DFT results

BaRh$_{2}$F$_{12}$ in #2, 2D slab, layer count 1 / r²SCAN+D3(BJ) / mean nearest-neighbour (NN) spacing: 1.921 angstrom / geometric thickness (center to center of the outermost atoms): 7.598 angstrom / cell parameter a: 4.874 angstrom / lattice parameter b: 4.939 angstrom
(110)-oriented NaCl-type radium oxide surface, 4.0-Å-thick slab / DFT-HSE06 / mean nearest-neighbour (NN) spacing: 2.479 angstrom / z$_{max}$ − z$_{min}$ of the slab's atomic positions: 1.956 angstrom / separation of the closest pair of atoms: 2.479 angstrom
Mg$_{5}$TiIr$_{6}$, (001)-oriented film, thickness ≈ 13 Å, indexed as {110} in the underlying cubic cell, Zn substituted for the outermost Mg / DFT-PBEsol / mean nearest-neighbour (NN) spacing: 2.604 angstrom / geometric thickness (center to center of the outermost atoms): 11.12 angstrom / distance from a substituent to the closest unsubstituted atom of the slab: 2.571 angstrom
(100)-oriented HfGaAl surface in #129, 9.6-Å-thick slab / DFT-r2SCAN / mean nearest-neighbour (NN) spacing: 2.671 angstrom / z$_{max}$ − z$_{min}$ of the slab's atomic positions: 8.123 angstrom / separation of the closest pair of atoms: 2.639 angstrom